Within DFT-r2SCAN, an O atom (bonded to 2 In and 2 Ga; 3.27 Å from the defect) at an O vacancy holding one H (charge -1; as H on metal; the missing O was bonded to 3 Ga; nearest metals Ga at 1.7 Å, Ga at 1.8 Å, Ga at 2.2 Å, In at 3.2 Å and Ga at 3.4 Å) in amorphous In-Ga oxide (In:Ga = 1:5) (remark: not checked against measurements; a learned potential made the glass; metals trap two of the electrons, and in HSE06 such forms are almost never as stable as charge +1; without the cell's charged background, about 0.2 eV higher per unit of positive charge; with the core hole its sign may differ) is found to have an initial-state O 1s core-level shift (CLS) from the mean O binding energy in the defect-free film of 0.26 eV and a ΔE<sub>B</sub>(O 1s, initial state) with respect to the same site in the defect-free cell of 0.46 eV.
Re<sub>Si</sub> in 4H-silicon carbide (4H polytype, charge +2, spin 1/2, on the quasi-cubic site of Si, about C1 symmetry, nucleus: Si with 4 C at 1.86 to 1.93 Å, 3.11 Å from the atom with the most spin) was studied in DFT-HSE06 (remark: the isotropic part lacks core polarization), where its isotropic ²⁹Si hyperfine parameter A<sub>iso</sub> equals -31.2 MHz and its axial spin-dipolar term b of the ²⁹Si A-tensor (A∥ = a<sub>iso</sub> + 2b) equals -2.86 MHz.
Within LAK on r2SCAN geometries, an O atom (bonded to 2 In and 2 Zn; 2.45 Å from the defect) at an O vacancy holding one H (charge -1; as H on metal; the missing O was bonded to 4 In; nearest metals In at 2.0 Å, In at 2.0 Å, In at 2.5 Å, In at 2.5 Å and Zn at 3.4 Å) in amorphous mixed oxide of indium, gallium and zinc in the atomic proportions 10:1:1 (remark: such values missed their lab check; a learned potential made the glass; it may ionize in a larger cell; metals trap two of the electrons, and in HSE06 such forms are almost never as stable as charge +1) is found to have a nuclear quadrupole coupling constant C_Q of ¹⁷O of -2.01 MHz.
The band of the umbrella of CH3 bonded to C (mixed with the wag of CH2 bonded to C and N; 2 modes per cell) at the reacting site after the step O-H* + SiMe3(NEt2) → O-SiMe2(NEt2)* + CH4 on hydroxylated α-cristobalite SiO<sub>2</sub>(101) (single silanols, 4.9 OH/nm²) (1.6 nm² cell) was studied in r2SCAN+rVV10 (remark: the product may have lower forms), where its weight of the assigned motion in the band equals 76 %.